Calculated properties

## otherwise hydrogen-terminated Si(001) 2x1 surface, reaction Si4H10(g) → Si2H5* + Si2H5* (dissociative adsorption) at the two atoms of one dimer (bare Si and bare Si), 2.36 nm² surface cell
transition-state theory on HSE06-D3(BJ)//r2SCAN+rVV10 results
remark: r2SCAN+rVV10 missed its lab check on barriers; a lower path may exist
lg(r/s⁻¹) per free surface site, gas → TS, 1 Torr, 400 °C: 0.3
lg(r/s⁻¹) per free surface site, gas → TS, 1 Torr, 600 °C: 0.4
lg(r/s⁻¹) per free surface site, gas → TS, 1 Torr, 800 °C: 0.5
lg(r/s⁻¹) per free surface site, gas → TS, 1 Torr, 1000 °C: 0.6
log10 k (s⁻¹) for barrier crossing from the adsorbed state, 400 °C: 5.7
log10 k (s⁻¹) for barrier crossing from the adsorbed state, 600 °C: 7.6

## β-Si3N4(0001) with a mixed termination of 6.0 OH nm⁻² and 6.0 NH nm⁻², etch step (*N)2(*NH)Si(OH) + HF(g) → (*N)(*NH)SiF(OH) + *NH (HF breaking the Si-N back bond (to *N), with a neighbouring group of the surface as the proton's relay), 1.50 nm² surface cell
transition-state theory on rev-vdW-DF2//r2SCAN+rVV10 results
remark: r2SCAN+rVV10 missed its lab check on barriers; the surface is metastable, as it has a lower form
common logarithm of the rate in s⁻¹ per empty site for crossing the barrier from the gas at 1 Torr and 25 °C: -12.1
common logarithm of the rate in s⁻¹ per empty site for crossing the barrier from the gas at 1 Torr and 250 °C: -5.9
common logarithm of the rate in s⁻¹ per empty site for crossing the barrier from the gas at 1 Torr and 600 °C: -2.6
log₁₀ of the surface reaction rate constant k (s⁻¹) from the adsorbed state at 25 °C: -10.5
log₁₀ of the surface reaction rate constant k (s⁻¹) from the adsorbed state at 250 °C: -0.7
log₁₀ of the surface reaction rate constant k (s⁻¹) from the adsorbed state at 600 °C: 4.6

## α-cristobalite SiO2(101) with 4.9 Q3 silanols per nm², etch step (*CH2)2(*O)SiF + HF(g) → (*CH2)(*O)SiF2 + *CH3 (HF breaking the Si-C back bond; CH2 in place of two of the site's O neighbours), 1.63 nm² surface cell
transition-state theory on RPBE//r2SCAN+rVV10 results
remark: r2SCAN+rVV10 missed its lab check on barriers
log10 of the pseudo-first-order rate constant in s⁻¹ per free site, from the gas at 1 Torr and 25 °C: -29.6
log10 of the pseudo-first-order rate constant in s⁻¹ per free site, from the gas at 1 Torr and 250 °C: -15.9
log10 of the pseudo-first-order rate constant in s⁻¹ per free site, from the gas at 1 Torr and 600 °C: -8.5
log10 k (k in s⁻¹) at 25 °C, starting from the adsorbed state: -25.0
log10 k (k in s⁻¹) at 250 °C, starting from the adsorbed state: -9.1
log10 k (k in s⁻¹) at 600 °C, starting from the adsorbed state: -0.6

## TiN (100) surface, no adsorbates, etch step *NH + HCl(g) → Cl (on 1 Ti) + *NH-H (HCl splitting its H-Cl bond; once the site has reacted with 1 HCl), 1.16 nm² surface cell
transition-state theory on RPBE//r2SCAN+rVV10 results
remark: not checked against measurements; a barrierless path may exist
log10 of the pseudo-first-order rate constant in s⁻¹ per free site, from the gas at 1 Torr and 25 °C: -3.8
log10 of the pseudo-first-order rate constant in s⁻¹ per free site, from the gas at 1 Torr and 250 °C: -1.0
log10 of the pseudo-first-order rate constant in s⁻¹ per free site, from the gas at 1 Torr and 600 °C: 0.6

## clean Si(001)-2×1, with its top layer of Ge, reaction SiHCl3(g) → SiHCl2* + Cl* (dissociative adsorption; the two halves go to the two atoms of one dimer) at whichever two nearby dimer atoms give the lowest path (bare Ge and bare Ge), 2.36 nm² cell
transition-state theory on rev-vdW-DF2//r2SCAN+rVV10 results
remark: r2SCAN+rVV10 missed its lab check on barriers
lg(r/s⁻¹) per free surface site, gas → TS, 1 Torr, 400 °C: 0.3
lg(r/s⁻¹) per free surface site, gas → TS, 1 Torr, 600 °C: 0.5
lg(r/s⁻¹) per free surface site, gas → TS, 1 Torr, 800 °C: 0.7
lg(r/s⁻¹) per free surface site, gas → TS, 1 Torr, 1000 °C: 0.8
log10 k (s⁻¹) for barrier crossing from the adsorbed state, 400 °C: 8.8
log10 k (s⁻¹) for barrier crossing from the adsorbed state, 600 °C: 9.5

## H-passivated InN(0001) (2×2) surface with N adatoms, reaction In(CH3)3(g) + H* → In(CH3)2* + CH4(g) (exchange with a surface group; the molecule's C atom bonds to the surface group's H atom, and the rest of the molecule stays on the surface) at a surface N adatom, 1.30 nm² surface cell
transition-state theory on rev-vdW-DF2//r2SCAN+rVV10 results
remark: not checked against measurements
lg(r/s⁻¹) per free surface site, gas → TS, 1 Torr, 400 °C: -3.2
lg(r/s⁻¹) per free surface site, gas → TS, 1 Torr, 550 °C: -2.5
lg(r/s⁻¹) per free surface site, gas → TS, 1 Torr, 700 °C: -1.9
log10 k (s⁻¹) for barrier crossing from the adsorbed state, 400 °C: 5.9
log10 k (s⁻¹) for barrier crossing from the adsorbed state, 550 °C: 7.1
log10 k (s⁻¹) for barrier crossing from the adsorbed state, 700 °C: 8.0

## clean monoclinic ZrO2(-111) surface, etch step CH3Cl(g) → CH3 (on 1 O) + Cl (on 1 Zr) (CH3Cl breaking its C-Cl bond), 1.33 nm² surface cell
transition-state theory on ωB97M-V//r2SCAN+rVV10 results
remark: not checked against measurements
log10 of the pseudo-first-order rate constant in s⁻¹ per free site, from the gas at 1 Torr and 250 °C: -6.4
log10 of the pseudo-first-order rate constant in s⁻¹ per free site, from the gas at 1 Torr and 600 °C: -3.0
log10 k (k in s⁻¹) at 25 °C, starting from the adsorbed state: -13.8
log10 k (k in s⁻¹) at 250 °C, starting from the adsorbed state: -2.4
log10 k (k in s⁻¹) at 600 °C, starting from the adsorbed state: 3.7

## clean Ge0.875Sn0.125(001)-(2×1) strained to Ge (−1.9%), reaction Si2H6(g) → Si2H5* + H* (dissociative adsorption) at the two atoms of one dimer (bare Ge and bare Ge), 2.56 nm² surface cell
transition-state theory on HSE06-D3(BJ)//r2SCAN+rVV10 results
remark: r2SCAN+rVV10 missed its lab check on barriers; one random arrangement of the alloy
lg(r/s⁻¹) per free surface site, gas → TS, 1 Torr, 300 °C: 2.5
lg(r/s⁻¹) per free surface site, gas → TS, 1 Torr, 400 °C: 2.4
lg(r/s⁻¹) per free surface site, gas → TS, 1 Torr, 500 °C: 2.3
log10 k (s⁻¹) for barrier crossing from the adsorbed state, 300 °C: 7.0
log10 k (s⁻¹) for barrier crossing from the adsorbed state, 400 °C: 7.7
log10 k (s⁻¹) for barrier crossing from the adsorbed state, 500 °C: 8.3

## Ge(110), with one H on each top Ge atom, etch step (*Ge)(*GeH)2GeH + H2O(g) → (*Ge)(*GeH)2Ge(OH) + H2(g) (H2O replacing H), 1.36 nm² cell
transition-state theory on HSE06-D3(BJ)//r2SCAN+rVV10 with a CCSD(T) cluster correction results
remark: r2SCAN+rVV10 missed its lab check on barriers
common logarithm of the rate in s⁻¹ per empty site for crossing the barrier from the gas at 1 Torr and 25 °C: -30.2
common logarithm of the rate in s⁻¹ per empty site for crossing the barrier from the gas at 1 Torr and 250 °C: -16.1
common logarithm of the rate in s⁻¹ per empty site for crossing the barrier from the gas at 1 Torr and 600 °C: -8.5
log₁₀ of the surface reaction rate constant k (s⁻¹) from the adsorbed state at 25 °C: -23.5

## OH-covered a-InGaZnO4 with 6.9 OH nm⁻², reaction O-Mg(C5H5)* + H2O → O-Mg(OH)* + CpH (co-reactant's ligand exchange; following O-H* + MgCp2 → O-Mg(C5H5)* + CpH; the grafted Mg is bonded to one O and one OH of the surface), 1.16 nm² surface cell
transition-state theory on rev-vdW-DF2//r2SCAN+rVV10 results
remark: r2SCAN+rVV10 missed its lab check on barriers; one patch of a glass that a learned potential made; the products lie above the transition state
lg(r/s⁻¹) per free surface site, gas → TS, 1 Torr, 400 °C: 4.8
log10 k (s⁻¹) for barrier crossing from the adsorbed state, 100 °C: 7.3
log10 k (s⁻¹) for barrier crossing from the adsorbed state, 200 °C: 8.5
log10 k (s⁻¹) for barrier crossing from the adsorbed state, 300 °C: 9.3
log10 k (s⁻¹) for barrier crossing from the adsorbed state, 400 °C: 9.9

## (01-12) surface of InF3, ligand transfer F* + SiCl4 → Cl* + SiFCl3, which hands Cl to a top In atom (originally bonded to 6 F), 1.17 nm² surface cell
transition-state theory on r2SCAN+rVV10 results
remark: this method missed its lab check on barriers
log10 of the pseudo-first-order rate constant in s⁻¹ per free site, from the gas at 1 Torr and 150 °C: 2.0
log10 of the pseudo-first-order rate constant in s⁻¹ per free site, from the gas at 1 Torr and 250 °C: 1.9
log10 of the pseudo-first-order rate constant in s⁻¹ per free site, from the gas at 1 Torr and 350 °C: 1.9
log10 k (k in s⁻¹) at 150 °C, starting from the adsorbed state: 8.2
log10 k (k in s⁻¹) at 250 °C, starting from the adsorbed state: 8.9
log10 k (k in s⁻¹) at 350 °C, starting from the adsorbed state: 9.5

## 4H-SiC (0001) surface with the remaining sites H-covered, reaction SiCl2(g) + CH3* → CH2(SiHCl2)* (insertion in a surface bond) at a surface Si atom, with an H-terminated Si neighbour, 0.98 nm² supercell
transition-state theory on HSE06-D3(BJ)//r2SCAN+rVV10 results
remark: not checked against measurements
lg(r/s⁻¹) per free surface site, gas → TS, 1 Torr, 1100 °C: -3.9
lg(r/s⁻¹) per free surface site, gas → TS, 1 Torr, 1350 °C: -2.9
lg(r/s⁻¹) per free surface site, gas → TS, 1 Torr, 1600 °C: -2.2
log10 k (s⁻¹) for barrier crossing from the adsorbed state, 1100 °C: 4.6
log10 k (s⁻¹) for barrier crossing from the adsorbed state, 1350 °C: 5.8
log10 k (s⁻¹) for barrier crossing from the adsorbed state, 1600 °C: 6.7

## pristine anatase TiO2(101), etch step *Ti + *OH + HBr(g) → *Ti-Br + H2O(g) (HBr turning OH into H2O; once the site has reacted with 1 HBr), 1.16 nm² surface cell
transition-state theory on HSE06-D3(BJ)//r2SCAN+rVV10 results
remark: not checked against measurements; the barrier may be largely the molecule's release from another site; the products lie above the transition state
common logarithm of the rate in s⁻¹ per empty site for crossing the barrier from the gas at 1 Torr and 250 °C: 4.7
common logarithm of the rate in s⁻¹ per empty site for crossing the barrier from the gas at 1 Torr and 600 °C: 4.0
log₁₀ of the surface reaction rate constant k (s⁻¹) from the adsorbed state at 25 °C: 3.4
log₁₀ of the surface reaction rate constant k (s⁻¹) from the adsorbed state at 250 °C: 7.6
log₁₀ of the surface reaction rate constant k (s⁻¹) from the adsorbed state at 600 °C: 9.8

## GaP(001)-(2×2), H-covered, reaction Ga(CH3)3(g) + H* → Ga(CH3)2* + CH4(g) (exchange with a surface group; the molecule's C atom bonds to the surface group's H atom, and the rest of the molecule stays on the surface) at a surface P atom, one H per dimer, 1.18 nm² cell
transition-state theory on RPBE//r2SCAN+rVV10 results
remark: not checked against measurements
lg(r/s⁻¹) per free surface site, gas → TS, 1 Torr, 400 °C: -8.6
lg(r/s⁻¹) per free surface site, gas → TS, 1 Torr, 550 °C: -7.0
lg(r/s⁻¹) per free surface site, gas → TS, 1 Torr, 700 °C: -5.8

## H-passivated AlN(0001) (2×2) surface with N adatoms, reaction Al(CH3)3(g) + H* → Al(CH3)2* + CH4(g) (exchange with a surface group; the molecule's C atom bonds to the surface group's H atom, and the rest of the molecule stays on the surface) at a surface N adatom, 1.00 nm² surface cell
transition-state theory on RPBE//r2SCAN+rVV10 results
remark: not checked against measurements
lg(r/s⁻¹) per free surface site, gas → TS, 1 Torr, 1100 °C: -3.9
lg(r/s⁻¹) per free surface site, gas → TS, 1 Torr, 1350 °C: -3.3
lg(r/s⁻¹) per free surface site, gas → TS, 1 Torr, 1600 °C: -2.8
log10[k(1100 °C)/s⁻¹], starting from an intermediate: 7.8
log10[k(1350 °C)/s⁻¹], starting from an intermediate: 8.6
log10[k(1600 °C)/s⁻¹], starting from an intermediate: 9.1

## bare GaN(11-20) surface, reaction NH3(g) → NH2* + H* (dissociative adsorption; NH2 goes to the Ga atom and H to the N atom) at two bonded surface atoms (bare Ga and bare N), 1.14 nm² surface cell
transition-state theory on r2SCAN+rVV10 results
remark: this method missed its lab check on barriers
lg(r/s⁻¹) per free surface site, gas → TS, 1 Torr, 700 °C: 4.4
lg(r/s⁻¹) per free surface site, gas → TS, 1 Torr, 900 °C: 4.2
lg(r/s⁻¹) per free surface site, gas → TS, 1 Torr, 1100 °C: 4.0
log10 k (s⁻¹) for barrier crossing from the adsorbed state, 700 °C: 6.8
log10 k (s⁻¹) for barrier crossing from the adsorbed state, 900 °C: 8.0
log10 k (s⁻¹) for barrier crossing from the adsorbed state, 1100 °C: 8.8